Simulation summary

Cp2Ru + O2 thermal ALD of Ru on an Ru(10-15) substrate, doses: 10 Pa for 2 s then 100 Pa for 10 s, with 5 s purges
functional: a mean-field microkinetic model on rev-vdW-DF2 (worse than guessing on published processes)
remark: this model missed its lab check; every site acts as a step edge in the model; the precursor already loosens a ligand as it lands; the model has no sink for the precursor's carbon, so any that stays limits growth; saturation is unsure, as dense layers rebuild the surface; no growth of Ru, with solid RuO2 favoured; that may be false, as this functional puts deposition too far uphill
net Ru GPC at 100 °C: 0.00 atoms/nm²